Relaxed structures from a DFT study of Cl on O's site next to Hf on Al's site in Al2O3 (R-3c)

They can include metastable forms, forms that only their symmetry keeps from distorting, and reference structures, such as a clean host or a free molecule. Many lattices were held, and may come from another functional. Learned potentials proposed many of the starting structures, and made any amorphous part.

A supercell with the defect (75 Al, 1 Cl, 1 Hf and 113 O atoms, charge +1, net moment 1 μB), relaxed in HSE06:
190
Lattice="4.7596 10.9917 -4.3321 7.1393 -9.6178 -4.3321 -11.8989 -1.374 -4.3321" pbc="T T T"
Al -0.001 -0.026 -11.102
Al 0.019 -2.78 -10.621
Al -2.378 1.389 -10.59
Al 2.369 1.374 -10.587
O -3.117 -5.395 -9.757
O -0.914 -4.153 -9.783
O -3.102 -2.886 -9.781
O 1.661 -2.876 -9.758
O -0.703 -1.289 -9.815
O 1.466 -0.016 -9.756
O -0.912 4.15 -9.791
O -3.111 5.4 -9.753
O 4.033 -1.272 -9.746
O -3.293 0.007 -9.727
O 6.2 0.007 -9.723
O -0.75 1.269 -9.687
O 4.006 1.252 -9.727
O -3.105 2.866 -9.732
O 1.655 2.858 -9.743
Al -2.357 -1.42 -9.02
Al -4.771 -5.495 -8.909
Al 0.01 -5.494 -8.91
Al 2.403 -1.404 -8.911
Al 7.135 -1.372 -8.906
Al -4.79 2.745 -8.916
Al 4.754 2.736 -8.894
Al 0.031 2.808 -8.915
Al -2.388 6.894 -8.91
Al -2.38 -4.2 -8.466
Al 0.084 -0.04 -8.479
Al -2.386 4.194 -8.459
Al -4.761 -8.238 -8.413
Al 2.4 -4.136 -8.433
Al -4.803 -0.042 -8.447
Al 4.757 0 -8.407
Al 9.521 -0.001 -8.421
Al 2.418 4.128 -8.416
Al -4.764 8.237 -8.434
O -1.564 -2.79 -7.653
O -1.545 -0.36 -7.673
O -3.857 -9.623 -7.57
O -6.41 -8.356 -7.572
O -1.693 -8.357 -7.571
O -4.031 -6.756 -7.583
O 0.721 -6.763 -7.57
O -6.222 -5.486 -7.594
O -1.451 -5.527 -7.587
O 3.314 -5.497 -7.573
O 0.761 -4.269 -7.591
O -4.03 -4.245 -7.599
O 5.494 -4.218 -7.581
O -6.424 -2.641 -7.587
O 3.124 -2.648 -7.59
O 7.866 -2.63 -7.589
O -3.81 -1.445 -7.619
O 0.961 -1.404 -7.603
O 5.683 -1.371 -7.578
O 10.444 -1.382 -7.601
O -6.432 -0.132 -7.575
O 3.108 -0.119 -7.578
O 7.871 -0.104 -7.574
O -4.224 1.49 -7.624
O 0.711 1.482 -7.571
O 5.484 1.482 -7.582
O 10.245 1.489 -7.573
O 3.308 2.739 -7.576
O -6.263 2.774 -7.562
O 8.065 2.752 -7.573
O -1.299 3.021 -7.613
O -4.02 3.998 -7.575
O 5.484 4.012 -7.579
O 0.819 4.053 -7.559
O -6.4 5.607 -7.594
O 3.126 5.623 -7.585
O -1.642 5.655 -7.594
O -3.84 6.869 -7.589
O 0.929 6.875 -7.583
O -6.406 8.122 -7.606
O -1.668 8.151 -7.578
O -4.052 9.725 -7.577
Hf -2.255 1.372 -6.974
Al -7.13 -6.859 -6.751
Al -4.789 -2.773 -6.752
Al 0.098 -2.802 -6.757
Al 9.522 -2.752 -6.766
Al -2.396 -6.87 -6.728
Al 2.37 -6.859 -6.721
Al 4.765 -2.747 -6.742
Al -7.153 1.371 -6.739
Al 2.383 1.367 -6.734
Al 7.129 1.383 -6.748
Al -4.75 5.49 -6.749
Al 0.01 5.513 -6.742
Al 4.766 5.499 -6.737
Al -2.424 9.604 -6.703
Al -2.252 -1.716 -6.429
Al -4.751 -5.488 -6.273
Al -0.004 -5.518 -6.256
Al -7.18 -1.382 -6.27
Al 2.395 -1.372 -6.262
Al 7.134 -1.381 -6.269
Al -9.522 2.747 -6.261
Al 4.749 2.749 -6.258
Al -2.371 6.871 -6.269
Al 2.384 6.877 -6.253
Al 7.137 6.872 -6.264
Al 2.378 -9.613 -6.178
Al 4.764 -5.48 -6.237
Al -4.797 2.747 -6.247
Al 0.077 2.818 -6.233
O -0.703 -1.519 -5.452
O 4.033 -9.725 -5.398
O 1.646 -8.129 -5.388
O 6.408 -8.126 -5.406
O -0.921 -6.881 -5.409
O 3.839 -6.867 -5.408
O -3.1 -5.616 -5.422
O 1.651 -5.612 -5.412
O 6.413 -5.604 -5.4
O -5.495 -4.007 -5.423
O -0.718 -4.022 -5.42
O 4.031 -4.007 -5.412
O -3.303 -2.823 -5.447
O 1.478 -2.759 -5.428
O -8.082 -2.749 -5.421
O 6.216 -2.746 -5.421
O -10.259 -1.492 -5.416
O -5.552 -1.511 -5.39
O 4.032 -1.489 -5.42
O -7.889 0.109 -5.407
O 1.653 0.109 -5.419
O 6.408 0.104 -5.415
O -10.443 1.375 -5.405
O -5.731 1.372 -5.381
O 3.837 1.368 -5.413
O -7.888 2.64 -5.403
O -3.122 2.636 -5.364
O 1.69 2.647 -5.406
O 6.394 2.626 -5.442
O -5.482 4.228 -5.413
O 4.033 4.24 -5.418
O -0.713 4.265 -5.399
O -3.293 5.496 -5.425
O 1.467 5.512 -5.407
O 6.217 5.5 -5.418
O -0.725 6.772 -5.422
O 4.033 6.764 -5.423
O 1.649 8.364 -5.415
O 6.404 8.354 -5.432
O 3.831 9.623 -5.42
Cl -3.164 -0.086 -5.348
O -0.831 1.459 -5.331
Al 4.762 -8.235 -4.561
Al -2.373 -4.152 -4.561
Al 2.383 -4.128 -4.571
Al -9.539 -0.014 -4.57
Al 0.015 0.004 -4.567
Al 4.743 -0.009 -4.578
Al 2.394 4.137 -4.568
Al -2.369 4.16 -4.566
Al 4.759 8.248 -4.591
Al -5.078 -0.036 -4.416
Al 2.374 -6.868 -4.078
Al -4.775 -2.773 -4.081
Al -0.003 -2.756 -4.099
Al 4.751 -2.75 -4.099
Al -7.229 1.427 -4.078
Al 2.381 1.38 -4.084
Al 0.009 5.505 -4.091
Al 4.752 5.505 -4.093
Al -2.343 1.494 -3.946
O 0.924 -4.121 -3.256
O 3.103 -2.86 -3.255
O -1.663 -2.842 -3.264
O 0.713 -1.262 -3.264
O 3.287 -0.009 -3.253
O 3.103 5.384 -3.259
O 3.111 -5.384 -3.246
O -4.11 -1.276 -3.195
O -6.332 0.037 -3.174
O -1.463 0.027 -3.227
O -4.06 1.258 -3.21
O 0.743 1.262 -3.224
O -1.622 2.92 -3.201
O 3.107 2.86 -3.241
O 0.929 4.126 -3.245
Al -2.398 -1.371 -2.396
Al 2.361 -1.383 -2.416
Al 0.031 2.759 -2.381
Al -0.003 0.007 -1.917
